Relaxed structures from a DFT study of N on Si's site near the interface of SiO2 on Si(001)

They can include metastable forms and reference structures, such as a clean host or a free molecule. Learned potentials proposed many of the starting structures, and made any amorphous part.

A periodic cell (H6NO86Si165, charge +1), relaxed in r2SCAN:
258
Lattice="12.1738 0 0 0 12.1738 0 -0.3008 0.1299 29.8115" pbc="T T T"
O 5.97 6.032 0.085
Si 9.355 11.203 0.116
O 3.816 1.439 0.177
Si 2.281 0.899 0.508
Si 4.676 5.171 0.478
Si 2.339 8.88 0.53
O 10.386 10.01 0.46
Si 7.081 10.546 0.604
Si 5.312 1.898 0.657
Si 11.948 3.927 0.713
Si 7.475 6.633 0.701
Si 11.759 7.628 0.736
Si 9.602 3.277 0.866
O 9.879 0.235 1.048
Si 2.324 10.998 1.684
Si 6.109 0.07 1.918
Si 1.11 2.392 1.895
Si 7.008 8.572 1.94
Si 10.846 9.407 1.939
Si 8.498 4.985 2.019
Si 0.207 5.804 2.069
Si 9.666 1.386 2.198
Si 4.869 3.656 2.171
Si 2.623 7.54 2.691
N 1.788 5.957 2.928
Si 0.458 10.534 3.125
Si 4.176 11.548 3.148
Si 2.895 3.057 3.292
Si 5.081 7.916 3.286
Si 8.931 9.088 3.311
Si 7.8 0.712 3.417
Si 11.571 1.827 3.431
Si 6.72 4.331 3.419
Si 10.368 5.589 3.365
Si 2.242 4.983 4.387
Si 1.324 8.763 4.419
Si 3.561 1.191 4.571
Si 5.985 6.197 4.649
Si 4.785 9.821 4.649
Si 10.851 3.702 4.681
Si 9.685 7.369 4.714
Si 8.441 10.985 4.651
Si 12.106 12.179 4.714
Si 7.199 2.494 4.781
Si 0.533 4.377 5.938
Si 4.067 5.593 5.874
Si 11.639 8.008 5.867
Si 1.77 0.647 6.008
Si 5.321 1.87 6.012
Si 7.828 6.767 6.032
Si 2.965 9.29 6.013
Si 6.619 10.405 6.011
Si 10.26 11.585 6.024
Si 9.053 3.093 6.068
Si 1.152 2.529 7.303
Si 4.693 3.75 7.289
Si -0.056 6.188 7.309
Si 3.547 7.398 7.316
Si 10.937 9.763 7.336
Si 5.986 0.06 7.372
Si 9.665 1.253 7.382
Si 8.42 4.933 7.39
Si 7.225 8.585 7.389
Si 2.361 11.054 7.42
Si 7.822 0.671 8.722
Si 11.503 1.909 8.694
Si 2.942 3.119 8.711
Si 6.549 4.322 8.687
Si 10.284 5.563 8.692
Si 1.749 6.764 8.705
Si 5.383 7.959 8.719
Si 9.086 9.164 8.718
Si 0.527 10.429 8.745
Si 4.186 11.629 8.761
Si -0.077 0.102 10.086
Si 3.562 1.3 10.085
Si 7.202 2.509 10.066
Si 10.899 3.736 10.067
Si 2.364 4.94 10.083
Si 5.976 6.125 10.101
Si 9.649 7.33 10.101
Si 1.125 8.577 10.07
Si 4.786 9.785 10.087
Si 8.453 11.015 10.062
Si 5.391 1.887 11.437
Si 9.047 3.146 11.42
Si 0.563 4.309 11.45
Si 11.481 7.95 11.437
Si 2.952 9.161 11.424
Si 6.621 10.411 11.428
Si 10.259 11.663 11.431
Si 1.744 0.692 11.463
Si 4.164 5.524 11.498
Si 7.816 6.703 11.473
Si 10.835 9.796 12.743
Si 2.335 10.987 12.749
Si 5.999 0.07 12.799
Si 9.662 1.335 12.789
Si 4.803 3.672 12.843
Si -0.037 6.128 12.798
Si 3.53 7.371 12.842
Si 7.191 8.568 12.765
Si 1.183 2.513 12.874
Si 8.441 4.893 12.897
Si 7.823 0.772 14.147
Si 8.993 9.22 14.099
Si 0.503 10.34 14.072
Si 4.146 11.573 14.116
Si 11.486 1.925 14.185
Si 10.352 5.533 14.175
Si 1.735 6.714 14.242
Si 5.377 7.998 14.152
Si 3.047 3.034 14.28
Si 6.578 4.252 14.275
Si 9.718 7.426 15.426
Si 8.368 11.086 15.421
Si -0.103 12.172 15.393
Si 5.976 6.189 15.491
Si 4.776 9.8 15.54
Si 3.595 1.118 15.622
Si 10.921 3.725 15.623
Si 2.5 4.91 15.602
Si 1.052 8.562 15.553
Si 7.145 2.411 15.75
Si 7.944 6.615 16.654
Si 10.282 11.456 16.706
Si 1.771 0.116 16.789
Si 2.834 9.364 16.82
Si 6.444 10.939 16.775
Si 8.893 3.574 16.886
Si 0.678 4.328 16.928
Si 11.25 8.478 16.886
Si 5.533 1.056 17.016
Si 4.304 5.589 17.019
O 8.304 5.089 17.128
O 10.737 9.977 17.248
O 2.324 10.837 17.311
O 0.371 5.782 17.593
H 4.798 4.357 17.708
H 10.039 0.175 17.87
O 7.848 7.638 17.922
O 1.244 0.775 18.182
O 1.046 3.362 18.196
O 3.071 8.435 18.167
O 6.888 10.168 18.171
O 9.243 3.125 18.425
O 11.344 7.856 18.395
Si 4.141 7.309 18.67
Si 11.707 6.357 18.848
Si 7.025 8.689 18.825
Si 1.572 2.091 19.044
O 10.364 5.493 19.033
O 5.534 8.087 18.977
Si 4.594 1.326 19.236
O 3.183 2.169 19.251
Si 9.667 4.156 19.612
O 4.32 12.002 19.846
O 5.592 2.117 20.242
O 0.449 6.338 20.163
O 3.718 6.721 20.153
O 7.816 8.829 20.224
O 0.771 1.966 20.447
O 10.757 3.417 20.512
O 8.385 4.615 20.456
H 2.145 10.967 20.644
O 6.07 5.732 20.819
O 10.57 0.868 21.145
O 7.984 1.482 21.113
H 2.433 7.985 21.107
Si 3.473 11.365 21.102
Si 11.526 2.188 21.189
O 8.67 11.152 21.164
Si 4.692 6.336 21.415
Si 7.258 4.916 21.546
Si 6.53 2.023 21.556
Si 8.114 9.687 21.563
Si 9.092 0.444 21.67
Si 0.568 6.94 21.653
O 4.237 10.085 21.737
O 1.743 8.038 21.777
O 11.343 7.638 22.041
O 6.696 3.519 22.154
O 3.353 0.322 22.261
O 4.008 5.178 22.32
O 5.021 7.662 22.272
O 6.737 9.747 22.399
O 9.23 9.033 22.512
O 0.809 5.677 22.641
O 5.863 1.062 22.695
O 11.781 2.631 22.728
Si 5.235 9.22 22.656
O 7.779 5.828 22.783
O 9.962 4.537 23.224
Si 10.418 8.223 23.211
O 9.033 0.538 23.288
Si 4.341 1.082 23.282
O 3.886 2.63 23.285
Si 3.885 4.2 23.605
Si 11.015 3.491 23.865
Si 8.967 5.641 23.864
O 9.765 7.022 24.092
Si 1.091 5.31 24.178
O 11.321 9.117 24.227
O 2.475 4.514 24.322
O 4.98 9.4 24.263
O 11.31 0.184 24.467
Si 9.871 0.91 24.606
O 4.258 0.343 24.741
O -0.077 4.325 24.734
O 5.062 4.503 24.69
O 10.144 2.493 24.789
O 1.158 6.666 25.048
O 1.72 11.877 25.026
O 4.765 7.032 25.207
O 8.405 5.138 25.288
Si 5.407 8.481 25.531
Si 0.227 12.091 25.616
O 7.033 8.437 25.703
Si 11.17 9.338 25.831
Si 3.102 12.176 25.831
O 9.074 0.419 25.907
Si 4.951 5.586 25.882
O 9.57 9.398 26.048
O -0.267 10.705 26.33
O 0.322 1.275 26.546
Si 1.092 7.349 26.505
O 2.225 8.496 26.622
Si 8.089 9.229 26.648
O 2.925 1.343 26.742
O 11.825 8.085 26.651
Si 7.761 5.06 26.752
O 3.699 5.179 26.814
O 6.279 5.707 26.788
O 7.466 10.714 26.854
O 3.278 10.955 26.9
O 4.793 8.929 26.973
O 7.482 3.522 27.156
Si 8.286 12.068 27.189
Si 1.56 1.869 27.439
Si 3.304 9.409 27.406
O 1.752 3.493 27.628
O 1.363 6.15 27.598
O 7.268 1.006 27.768
Si 2.447 4.955 27.782
O 8.725 5.833 27.813
O 8.296 8.458 28.061
Si 7.31 2.498 28.379
O 9.327 11.718 28.377
Si 8.77 7.112 28.838
O 1.272 1.146 28.862
O 3.032 9.184 29.016
H -0.132 4.302 29.115
O 5.908 2.641 29.224
H 5.99 10.514 29.167
O 8.58 2.785 29.33
O 3.138 5.144 29.289
O 10.277 7.244 29.491
O 0.567 8.5 29.773

A periodic cell (H6NO86Si165, charge +1), relaxed in r2SCAN:
258
Lattice="12.1738 0 0 0 12.1738 0 -0.3008 0.1299 29.8115" pbc="T T T"
O 0.962 8.214 0.107
Si 9.392 11.211 0.126
O 3.772 1.37 0.192
O 5.773 6.265 0.21
Si 2.229 0.887 0.513
Si 2.439 8.885 0.494
O 10.433 10.014 0.463
Si 5.252 1.917 0.637
Si 11.759 3.797 0.613
Si 7.127 10.574 0.619
Si 7.352 6.647 0.674
Si 9.456 3.206 0.841
Si 4.338 5.617 0.76
Si 11.752 7.535 0.767
O 9.933 0.217 1.085
Si 2.329 10.977 1.657
Si 6.109 0.103 1.884
Si 1.044 2.408 1.859
Si 7.204 8.616 1.936
Si 10.914 9.374 1.919
Si 4.777 3.732 2.022
Si 8.301 4.922 1.959
Si 12.061 5.594 2.05
Si 9.65 1.365 2.222
Si 3.369 7.371 2.164
Si 0.574 10.322 3.135
Si 4.154 11.659 3.12
Si 2.792 3.35 3.19
Si 10.121 5.468 3.33
Si 5.337 8.102 3.273
Si 9.043 9.1 3.327
Si 7.782 0.69 3.42
Si 11.575 1.77 3.434
Si 6.581 4.272 3.387
N 2.209 7.07 3.558
Si 1.58 5.389 3.74
Si 1.387 8.426 4.437
Si 3.483 1.389 4.506
Si 6.024 6.226 4.591
Si 4.785 9.92 4.638
Si 10.816 3.656 4.682
Si 9.686 7.317 4.697
Si 8.457 10.979 4.658
Si -0.017 12.067 4.675
Si 7.189 2.494 4.769
Si 0.545 4.495 5.811
Si 11.63 7.946 5.885
Si 1.778 0.666 5.965
Si 5.309 1.866 5.978
Si 2.981 9.246 5.976
Si 6.624 10.423 6.018
Si 10.287 11.576 6.01
Si 9.037 3.061 6.08
Si 7.848 6.754 6.057
Si 4.446 5.661 6.186
Si 1.167 2.594 7.201
Si -0.064 6.167 7.333
Si 10.936 9.745 7.314
Si 5.988 0.071 7.367
Si 9.683 1.236 7.382
Si 4.769 3.684 7.369
Si 8.44 4.913 7.4
Si 3.547 7.426 7.375
Si 7.219 8.584 7.383
Si 2.365 11.044 7.364
Si 11.533 1.944 8.65
Si 7.833 0.664 8.72
Si 2.929 3.12 8.7
Si 10.295 5.544 8.72
Si 1.743 6.751 8.731
Si 9.093 9.157 8.712
Si 0.535 10.426 8.712
Si 4.18 11.614 8.736
Si 6.62 4.314 8.758
Si 5.429 7.956 8.768
Si -0.061 0.115 10.043
Si 3.554 1.288 10.066
Si 7.237 2.477 10.105
Si 10.911 3.719 10.079
Si 2.373 4.93 10.095
Si 5.988 6.113 10.137
Si 9.649 7.327 10.102
Si 1.124 8.586 10.066
Si 4.782 9.795 10.099
Si 8.455 11.007 10.058
Si 5.386 1.875 11.43
Si 9.073 3.134 11.448
Si 11.485 7.953 11.437
Si 2.949 9.156 11.428
Si 6.631 10.407 11.433
Si 10.274 11.67 11.406
Si 1.743 0.686 11.454
Si 0.571 4.303 11.461
Si 4.167 5.513 11.518
Si 7.835 6.703 11.498
Si 10.841 9.805 12.733
Si 2.336 10.987 12.749
Si 5.998 0.068 12.802
Si 9.68 1.318 12.802
Si -0.031 6.128 12.799
Si 3.532 7.368 12.848
Si 7.193 8.569 12.776
Si 1.19 2.503 12.878
Si 4.809 3.658 12.85
Si 8.454 4.885 12.912
Si 7.827 0.768 14.148
Si 9.003 9.229 14.099
Si 0.507 10.34 14.076
Si 4.146 11.568 14.12
Si 11.498 1.919 14.197
Si 10.364 5.532 14.185
Si 1.739 6.711 14.25
Si 5.379 7.995 14.159
Si 3.051 3.025 14.287
Si 6.583 4.244 14.28
Si 9.723 7.43 15.424
Si 8.37 11.086 15.427
Si -0.094 12.167 15.405
Si 5.976 6.183 15.493
Si 4.777 9.797 15.545
Si 3.599 1.112 15.63
Si 10.929 3.723 15.632
Si 2.505 4.904 15.607
Si 1.054 8.562 15.556
Si 7.151 2.406 15.755
Si 7.947 6.617 16.65
Si 10.285 11.458 16.712
Si 1.777 0.111 16.806
Si 2.837 9.358 16.829
Si 6.445 10.938 16.782
Si 8.897 3.573 16.892
Si 0.683 4.328 16.937
Si 11.253 8.479 16.89
Si 5.537 1.057 17.023
Si 4.309 5.581 17.026
O 8.309 5.09 17.114
O 10.737 9.977 17.25
O 2.329 10.83 17.323
O 0.382 5.785 17.598
H 4.805 4.344 17.702
H 10.041 0.177 17.875
O 7.851 7.64 17.915
O 1.252 0.774 18.195
O 1.046 3.359 18.201
O 3.074 8.421 18.168
O 6.886 10.165 18.173
O 9.235 3.13 18.431
O 11.348 7.856 18.396
Si 4.145 7.298 18.682
Si 7.028 8.685 18.828
Si 11.71 6.356 18.852
O 10.365 5.492 19.017
O 5.538 8.079 18.975
Si 1.575 2.093 19.058
Si 4.599 1.338 19.245
O 3.187 2.179 19.253
Si 9.669 4.163 19.617
O 4.325 12.014 19.847
O 5.6 2.135 20.241
O 0.443 6.337 20.169
O 3.721 6.71 20.161
O 7.825 8.824 20.22
O 0.774 1.974 20.459
O 10.765 3.425 20.506
O 8.394 4.634 20.462
H 2.149 10.982 20.645
O 6.067 5.72 20.822
O 10.572 0.876 21.14
O 7.984 1.475 21.102
H 2.428 7.966 21.124
O 8.692 11.149 21.145
Si 3.475 11.381 21.108
Si 11.525 2.196 21.198
Si 4.699 6.338 21.429
Si 6.538 2.029 21.557
Si 7.265 4.923 21.557
Si 8.127 9.691 21.556
Si 9.096 0.443 21.665
Si 0.562 6.92 21.67
O 4.237 10.1 21.741
O 1.739 8.017 21.794
O 11.338 7.617 22.063
O 6.719 3.52 22.16
O 5.045 7.681 22.248
O 3.353 0.347 22.256
O 4.021 5.21 22.367
O 6.744 9.775 22.377
O 9.232 9.029 22.507
O 0.803 5.641 22.634
Si 5.248 9.235 22.646
O 5.861 1.074 22.689
O 11.762 2.641 22.735
O 7.772 5.843 22.792
O 9.951 4.555 23.233
Si 10.416 8.225 23.225
O 9.024 0.531 23.281
Si 4.339 1.113 23.278
O 3.891 2.661 23.268
Si 3.88 4.219 23.645
Si 10.993 3.498 23.875
Si 8.953 5.654 23.884
O 9.751 7.036 24.114
Si 1.074 5.304 24.184
O 11.318 9.138 24.222
O 2.461 4.519 24.347
O 5 9.392 24.25
O 11.304 0.22 24.461
Si 9.851 0.914 24.606
O 4.254 0.391 24.739
O -0.094 4.321 24.746
O 10.102 2.501 24.783
O 5.035 4.493 24.756
O 1.118 6.686 25.011
O 1.71 11.943 25.008
O 4.777 7.021 25.222
O 8.385 5.139 25.3
Si 5.428 8.471 25.517
Si 0.222 12.143 25.613
O 7.055 8.419 25.678
Si 11.181 9.372 25.828
Si 3.091 12.227 25.822
O 9.065 0.398 25.902
Si 4.932 5.588 25.945
O 9.583 9.41 26.054
O -0.263 10.747 26.318
O 0.315 1.327 26.543
Si 1.094 7.364 26.475
O 2.251 8.496 26.553
Si 8.102 9.203 26.642
O 11.847 8.132 26.65
O 2.911 1.374 26.759
Si 7.746 5.035 26.77
O 6.278 5.705 26.829
O 3.277 10.976 26.844
O 3.686 5.217 26.889
O 4.814 8.96 26.941
O 7.473 10.679 26.864
O 7.463 3.491 27.148
Si 8.267 12.049 27.183
Si 3.312 9.431 27.334
Si 1.549 1.913 27.461
O 1.324 6.169 27.563
O 7.192 0.961 27.695
O 1.751 3.525 27.693
O 8.725 5.781 27.836
Si 2.431 5.009 27.873
O 8.297 8.415 28.043
Si 7.206 2.44 28.336
O 9.313 11.752 28.386
Si 8.736 7.072 28.848
O 1.23 1.153 28.863
O 3.026 9.232 28.934
H 11.865 4.28 29.043
O 5.798 2.592 29.145
H 6.048 10.465 29.187
O 8.445 2.635 29.348
O 3.005 5.278 29.377
O 10.249 7.234 29.499

A periodic cell (H6NO86Si165, charge +1), relaxed in HSE06:
258
Lattice="12.1738 0 0 0 12.1738 0 -0.3008 0.1299 29.8115" pbc="T T T"
O 0.891 8.38 0.018
Si 9.368 11.219 0.123
O 3.851 1.361 0.218
O 5.907 6.104 0.199
Si 2.303 0.898 0.531
Si 2.409 8.86 0.476
O 10.402 10.046 0.515
Si 7.109 10.545 0.632
Si 5.334 1.891 0.688
Si 4.433 5.506 0.676
Si 7.423 6.62 0.708
Si 11.757 7.637 0.735
Si 12 3.964 0.817
Si 9.634 3.317 0.93
O 9.864 0.28 1.027
Si 2.365 10.957 1.679
Si 6.131 0.063 1.93
Si 1.171 2.403 1.952
Si 3.216 7.077 1.992
Si 7.081 8.575 1.951
Si 10.829 9.381 1.96
Si 4.881 3.696 2.066
Si 8.509 5.021 2.059
Si 0.271 5.896 2.12
Si 9.682 1.388 2.215
N 1.876 6.208 2.949
Si 0.482 10.452 3.088
Si 4.184 11.569 3.155
Si 2.965 3.13 3.302
Si 5.16 7.94 3.262
Si 7.811 0.707 3.433
Si 11.612 1.768 3.43
Si 6.699 4.312 3.402
Si 10.413 5.592 3.396
Si 8.942 9.087 3.351
Si 2.294 5.102 4.35
Si 3.557 1.229 4.568
Si 5.995 6.191 4.634
Si 4.745 9.81 4.621
Si 10.879 3.671 4.682
Si 9.644 7.348 4.747
Si 8.42 10.98 4.674
Si 7.204 2.501 4.78
Si 0.998 8.995 4.832
Si 12.122 12.107 4.765
Si 0.56 4.424 5.891
Si 4.089 5.611 5.879
Si 1.784 0.655 6.015
Si 5.325 1.868 6.011
Si 2.97 9.246 6.041
Si 6.577 10.391 6.012
Si 9.058 3.096 6.064
Si 7.795 6.753 6.053
Si 11.446 8.02 6.071
Si 10.231 11.581 6.053
Si 1.154 2.562 7.281
Si 4.696 3.75 7.281
Si 5.973 0.056 7.371
Si 9.658 1.268 7.389
Si 8.415 4.924 7.396
Si -0.07 6.158 7.359
Si 3.543 7.369 7.358
Si 7.195 8.581 7.397
Si 2.337 11.058 7.434
Si 10.842 9.829 7.468
Si 7.81 0.668 8.72
Si 11.506 1.924 8.681
Si 2.943 3.12 8.7
Si 6.542 4.316 8.687
Si 10.262 5.546 8.717
Si 1.736 6.756 8.732
Si 5.374 7.956 8.743
Si 9.007 9.168 8.788
Si 0.515 10.435 8.779
Si 4.181 11.617 8.766
Si -0.084 0.125 10.092
Si 3.545 1.297 10.076
Si 7.19 2.504 10.064
Si 10.887 3.724 10.079
Si 2.357 4.925 10.09
Si 5.968 6.112 10.106
Si 9.628 7.32 10.119
Si 1.111 8.573 10.086
Si 4.774 9.783 10.101
Si 8.416 11.036 10.096
Si 5.377 1.88 11.427
Si 9.033 3.136 11.42
Si 11.464 7.948 11.442
Si 2.939 9.16 11.428
Si 6.594 10.419 11.449
Si 10.249 11.671 11.43
Si 1.735 0.699 11.465
Si 0.553 4.301 11.451
Si 4.154 5.517 11.498
Si 7.8 6.691 11.483
Si 10.824 9.801 12.735
Si 2.319 10.989 12.743
Si 5.979 0.078 12.806
Si 9.651 1.334 12.791
Si 4.79 3.664 12.835
Si -0.047 6.122 12.791
Si 3.519 7.366 12.834
Si 7.177 8.565 12.76
Si 1.173 2.513 12.878
Si 8.428 4.88 12.897
Si 7.81 0.774 14.142
Si 5.364 7.994 14.139
Si 8.982 9.222 14.083
Si 0.491 10.34 14.064
Si 4.127 11.576 14.107
Si 11.475 1.922 14.182
Si 10.343 5.523 14.163
Si 1.726 6.71 14.229
Si 3.038 3.032 14.276
Si 6.563 4.24 14.266
Si 9.709 7.424 15.396
Si 8.359 11.084 15.405
Si -0.114 12.168 15.386
Si 5.963 6.182 15.469
Si 1.045 8.559 15.535
Si 4.763 9.801 15.515
Si 3.581 1.114 15.611
Si 10.912 3.724 15.616
Si 2.492 4.912 15.589
Si 7.128 2.406 15.742
Si 7.935 6.617 16.62
Si 6.431 10.938 16.746
Si 10.272 11.443 16.693
Si 1.763 0.108 16.778
Si 2.83 9.358 16.798
Si 8.877 3.576 16.869
Si 0.675 4.322 16.915
Si 11.242 8.466 16.858
Si 5.519 1.044 16.997
Si 4.298 5.585 16.999
O 8.292 5.091 17.085
O 10.728 9.962 17.214
O 2.317 10.828 17.284
O 0.372 5.767 17.592
H 4.788 4.348 17.677
H 10.029 0.15 17.864
O 7.843 7.649 17.876
O 3.082 8.424 18.133
O 6.87 10.165 18.136
O 1.247 0.764 18.171
O 1.058 3.34 18.159
O 9.211 3.132 18.406
O 11.332 7.841 18.361
Si 4.149 7.304 18.649
Si 11.693 6.349 18.832
Si 7.026 8.691 18.791
O 5.542 8.076 18.944
Si 1.577 2.082 19.027
O 10.353 5.481 19.001
Si 4.589 1.304 19.225
O 3.187 2.159 19.23
Si 9.658 4.153 19.593
O 4.296 11.991 19.837
O 3.732 6.717 20.129
O 5.612 2.081 20.21
O 0.415 6.34 20.154
O 7.829 8.839 20.178
O 0.77 1.968 20.423
O 10.753 3.399 20.468
O 8.396 4.623 20.454
H 2.132 10.961 20.664
O 6.083 5.733 20.809
O 10.577 0.863 21.127
O 7.99 1.457 21.113
H 2.424 7.954 21.075
O 8.698 11.141 21.146
Si 3.463 11.364 21.11
Si 11.525 2.185 21.164
Si 4.704 6.338 21.396
Si 6.535 2.004 21.535
Si 7.261 4.907 21.539
Si 8.122 9.682 21.527
Si 0.551 6.949 21.64
Si 9.108 0.43 21.665
O 1.72 8.054 21.721
O 4.231 10.093 21.749
O 11.334 7.643 22.042
O 6.695 3.503 22.113
O 5.025 7.67 22.24
O 3.352 0.332 22.254
O 4.019 5.189 22.3
O 6.737 9.753 22.34
O 9.215 9.013 22.486
O 0.814 5.691 22.621
Si 5.246 9.221 22.637
O 5.86 1.06 22.675
O 11.771 2.639 22.696
O 7.767 5.796 22.794
O 3.899 2.647 23.243
O 9.96 4.538 23.221
Si 10.399 8.218 23.206
O 9.06 0.517 23.281
Si 4.342 1.101 23.265
Si 3.89 4.21 23.584
Si 11.016 3.491 23.845
Si 8.96 5.628 23.87
O 9.742 7.018 24.077
Si 1.096 5.308 24.154
O 11.29 9.117 24.222
O 5.029 9.385 24.244
O 2.475 4.509 24.282
O 11.334 0.2 24.469
Si 9.889 0.906 24.599
O 4.26 0.387 24.73
O -0.069 4.32 24.702
O 5.057 4.509 24.673
O 10.148 2.49 24.765
O 1.165 6.657 25.027
O 1.727 11.914 25.012
O 4.809 7.027 25.211
O 8.42 5.125 25.301
Si 5.444 8.476 25.522
Si 0.242 12.1 25.621
O 7.064 8.448 25.719
Si 11.186 9.332 25.83
Si 3.107 12.209 25.816
O 9.107 0.41 25.904
Si 4.955 5.574 25.883
O 9.597 9.383 26.093
O -0.244 10.7 26.308
Si 1.123 7.337 26.484
O 0.333 1.258 26.58
O 11.864 8.086 26.635
O 2.254 8.489 26.574
Si 8.11 9.233 26.677
O 2.928 1.348 26.758
Si 7.774 5.051 26.766
O 3.693 5.175 26.789
O 6.287 5.673 26.782
O 3.293 10.964 26.842
O 4.813 8.95 26.942
O 7.502 10.724 26.87
O 7.525 3.52 27.198
Si 8.339 12.067 27.201
Si 3.318 9.424 27.342
Si 1.569 1.882 27.459
O 1.746 3.5 27.625
O 1.389 6.154 27.581
O 7.363 1.017 27.808
Si 2.477 4.954 27.811
O 8.726 5.852 27.813
O 8.289 8.467 28.094
Si 7.361 2.504 28.429
O 9.377 11.687 28.383
O 1.29 1.174 28.894
Si 8.748 7.109 28.858
O 3.033 9.241 28.946
H -0.08 4.314 29.216
H 6.012 10.488 29.205
O 5.961 2.577 29.261
O 3.141 5.115 29.286
O 8.619 2.844 29.385
O 10.261 7.253 29.517
